[PET-OMat-S (machine-learned potential)] Hf₃VN (space group Pm3̄m): lowest ω_opt(Γ) (< 0 if imaginary) = 114.2 cm-1
[rVV10] C₁₀H₁₀Fe (space group P2₁/c): lowest ω_opt(Γ) (< 0 if imaginary) = 44.66 cm-1
[HSE06] CuAuInSn₂ (space group P3m1): lowest ω_opt(Γ) (< 0 if imaginary) = 53.46 cm-1
[PET-OMat-S (machine-learned potential)] Co₃Fe (space group P6₃/mmc): lowest ω_opt(Γ) (< 0 if imaginary) = 115.5 cm-1
[PET-OMAD-S (machine-learned potential)] Sc₄ZrZn₅ (space group P4/mmm): lowest ω_opt(Γ) (< 0 if imaginary) = 65.91 cm-1
[PBEsol] ZrPdAg (space group I4mm): lowest ω_opt(Γ) (< 0 if imaginary) = 134.3 cm-1
[PET-OMAD-S (machine-learned potential)] In₅Te₆ (space group C2/m): lowest ω_opt(Γ) (< 0 if imaginary) = 38.41 cm-1
[SevenNet-0 (machine-learned potential)] Zn4HgO5 (space group C2/m): lowest ω_opt(Γ) (< 0 if imaginary) = -51.17 cm-1
[PET-OMat-S (machine-learned potential)] Mo₃AlC₂ MAX phase: lowest ω_opt(Γ) (< 0 if imaginary) = 54.73 cm-1
[PET-OMat-S (machine-learned potential)] SrPtPb (space group P2₁3): lowest ω_opt(Γ) (< 0 if imaginary) = 28.99 cm-1
[HSE06] Y₃Ru₂Al (space group P4/mmm): lowest ω_opt(Γ) (< 0 if imaginary) = 80.07 cm-1
[PBEsol] CaPbTe₂ (space group P4/mmm): lowest ω_opt(Γ) (< 0 if imaginary) = 31.81 cm-1, optical absorption threshold at 10 per micron = 1.400 eV, reflectance at 589 nm = 61.89 %, RI at 589 nm = 4.274, k at 589 nm = 4.129, RI at 193 nm = 1.087
[PET-OMat-S (machine-learned potential)] Ni₆Cu₂Sn₄BiSb (space group P1): lowest ω_opt(Γ) (< 0 if imaginary) = 56.98 cm-1
[HSE06] BaHSeBr (space group P63mc): lowest ω_opt(Γ) (< 0 if imaginary) = 33.31 cm-1
[PET-OMat-S (machine-learned potential)] NaCuFeTeSe (space group P3m1): lowest ω_opt(Γ) (< 0 if imaginary) = 22.95 cm-1
[SevenNet-0+D3(BJ) (machine-learned potential)] AsSeF (space group P2₁): lowest ω_opt(Γ) (< 0 if imaginary) = 43.91 cm-1
[PBEsol] CuInSn (space group F4̄3m): lowest ω_opt(Γ) (< 0 if imaginary) = 121.8 cm-1
[PBEsol] CsRbLa₂O₄ (space group P6̄m2): lowest ω_opt(Γ) (< 0 if imaginary) = 34.78 cm-1, average high-frequency dielectric constant = 4.047, optical absorption threshold at 10 per micron = 4.128 eV, reflectance at 589 nm = 13.28 %, RI at 589 nm = 2.147, k at 589 nm = 0.000
[SevenNet-0 (machine-learned potential)] CeNi₂In (space group Fm3̄m): lowest ω_opt(Γ) (< 0 if imaginary) = 41.77 cm-1
[LDA] Ti2Ag2CoCuAl2 (space group P-4m2): lowest ω_opt(Γ) (< 0 if imaginary) = 46.35 cm-1
[rev-vdW-DF2] β-InSe (space group P6₃/mmc), at 2 GPa: lowest ω_opt(Γ) (< 0 if imaginary) = 22.13 cm-1
[MACE-MPA-0 (machine-learned potential)] HgVF₆ (space group R3̄): lowest ω_opt(Γ) (< 0 if imaginary) = 57.24 cm-1
[PBEsol] Ti₂W₂C₃ (space group R3̄m): lowest ω_opt(Γ) (< 0 if imaginary) = 76.11 cm-1
[PBEsol] Pd₂CuSn (space group P4/mmm): lowest ω_opt(Γ) (< 0 if imaginary) = 100.6 cm-1